## orthorhombic HfZr₅Ti₂ (Immm, No. 71)
r2SCAN meta-GGA results
g(EF): 1.07 per eV per atom

## Pd2AuAl2 (Cmc21)
r2SCAN meta-GGA results
g(EF): 0.32 per eV per atom

## orthorhombic In₄GaSn₅ (Cmmm, No. 65)
r2SCAN meta-GGA results
g(EF): 0.50 per eV per atom

## tetragonal ScMgSn₂ (I4/mmm, No. 139)
r2SCAN meta-GGA results
g(EF): 0.57 per eV per atom

## tetragonal Ti₂NbSi (P4/mmm, No. 123)
r2SCAN meta-GGA results
g(EF): 0.65 per eV per atom

## CaMg4Rh (Pmma)
r2SCAN meta-GGA results
g(EF): 0.54 per eV per atom

## tetragonal TiAgAu (P4/nmm, No. 129)
r2SCAN meta-GGA results
g(EF): 0.45 per eV per atom

## orthorhombic Ba₃AgTl₂ (Cmmm, No. 65)
r2SCAN meta-GGA results
g(EF): 0.50 per eV per atom

## rhombohedral La₃Ir₂ (R-3, No. 148)
r2SCAN meta-GGA results
g(EF): 0.80 per eV per atom

## tetragonal NbNiRhPt (I-4m2, No. 119)
r2SCAN meta-GGA results
g(EF): 0.79 per eV per atom

## RhTi3Se6 (R-3)
r2SCAN meta-GGA results
g(EF): 0.58 per eV per atom

## trigonal Ti₃VIr₂ (P-3m1, No. 164)
r2SCAN meta-GGA results
g(EF): 0.61 per eV per atom

## tetragonal LaNiIn₃ (I4mm, No. 107)
r2SCAN meta-GGA results
g(EF): 0.49 per eV per atom

## La4InSnN (Cmcm)
r2SCAN meta-GGA results
g(EF): 0.47 per eV per atom

## Sr3Au2As4 (C2/m)
r2SCAN+rVV10 results
g(EF): 0.089 per eV per atom

## monoclinic Cu₂SeS₃ (Pm, No. 6)
r2SCAN meta-GGA results
g(EF): 0.44 per eV per atom

## SrAg5Al2 (Immm)
r2SCAN meta-GGA results
g(EF): 0.41 per eV per atom

## cubic Sc₃Ni₆Zn₂ (Im-3m, No. 229)
r2SCAN meta-GGA results
g(EF): 0.47 per eV per atom

## tetragonal Hf₄PdAu (P4/mmm, No. 123)
r2SCAN meta-GGA results
g(EF): 0.63 per eV per atom

## Ti4Pd2Pt3 (C2/m)
r2SCAN meta-GGA results
g(EF): 0.61 per eV per atom

## monoclinic VCu (P2₁/m, No. 11)
r2SCAN meta-GGA results
g(EF): 0.51 per eV per atom

## Pd8Si2Te (C2/m)
r2SCAN meta-GGA results
g(EF): 0.33 per eV per atom

## orthorhombic In₅Te (Cmmm, No. 65)
r2SCAN meta-GGA results
g(EF): 0.36 per eV per atom

## monoclinic CaAu₃Sb (P2₁/c, No. 14)
r2SCAN meta-GGA results
g(EF): 0.33 per eV per atom

## hexagonal Ba₂LaAg₆ (P6/mmm, No. 191)
r2SCAN meta-GGA results
g(EF): 0.67 per eV per atom

## orthorhombic SrLaGe (Pnma, No. 62)
r2SCAN meta-GGA results
g(EF): 0.27 per eV per atom

## tetragonal LaAu₂ (I4₁/amd, No. 141)
r2SCAN meta-GGA results
g(EF): 0.48 per eV per atom

## orthorhombic Ba₃IrZn₂ (Pnma, No. 62)
r2SCAN meta-GGA results
g(EF): 0.77 per eV per atom

## orthorhombic SmIr₂B₂ (Fddd, No. 70)
r2SCAN meta-GGA results
g(EF): 0.40 per eV per atom

## La4SiBi2 (I-42d)
r2SCAN+rVV10 results
g(EF): 0.66 per eV per atom

## rhombohedral UPuN₂ (R-3m, No. 166)
r2SCAN meta-GGA results
g(EF): 1.09 per eV per atom

## orthorhombic Y₃CoAg₂ (Cmmm, No. 65)
r2SCAN meta-GGA results
g(EF): 0.61 per eV per atom